Task: estimate the rev-vdW-DF2 result for NbSnS4 (C2/m).
Answer: formation energy -0.79 eV/atom

Task: estimate the PBEsol result for SrInAs (P-6m2).
Answer: formation energy -0.58 eV/atom

Task: estimate the MS1 result for Zn₂HfSe₄ (I-42m).
Answer: formation energy -0.80 eV/atom

Q: What does PBEsol give for ScIrFeB₂ (I-4m2)?
A: The formation energy is -0.63 eV/atom.

Task: estimate the PBEsol result for Sr₂RuPdZn (Imm2).
Answer: formation energy -0.14 eV/atom

Q: What does r2SCAN give for PtAuAg₂ (R-3m)?
A: The formation energy is -0.06 eV/atom.

Q: What does r2SCAN+rVV10 give for TiCo₂Al₅ (I4/mmm)?
A: The formation energy is -0.48 eV/atom.

Q: What does PBEsol give for VCoSi (F-43m)?
A: The formation energy is -0.59 eV/atom.